First-principles data

Rb4NaVWO4F8 (Pmm2), no spin
functional: r²SCAN+rVV10
theoretical minimum direct band gap: 3.54 eV

NiPtO3 (R-3)
functional: r²SCAN+U
theoretical minimum direct band gap: 2.36 eV

Sr4SnSe2S3 (R-3m)
functional: r2SCAN
theoretical minimum direct band gap: 2.11 eV

LiZn3In5Te2Se9 (C2)
functional: HSE06
theoretical minimum direct band gap: 1.71 eV

VIrSi (F-43m)
functional: HSE06
theoretical minimum direct band gap: 1.99 eV
theoretical band gap in the presence of spin-orbit coupling: 1.08 eV

Mg2GeO4 (Imma)
functional: HSE06
theoretical minimum direct band gap: 5.11 eV
theoretical band gap in the presence of spin-orbit coupling: 4.97 eV
density ρ: 4.27 g/cm3
E_hull (compound itself excluded from the hull): 44 meV per atom
experiment: Mg2GeO4 (olivine, Pnma): density = 4.029 g/cm³ (single crystal, 298 K); Mg2GeO4 (spinel, Fd-3m): optical gap = 5.1 eV (film, spectroscopic ellipsometry)

Al6ON5Cl (Cc)
functional: HSE06
theoretical minimum direct band gap: 3.88 eV

trirutile-type magnesium bismuthate
functional: r²SCAN+rVV10
theoretical minimum direct band gap: 0.13 eV
experiment: optical gap = 1.61 eV (diffuse reflectance)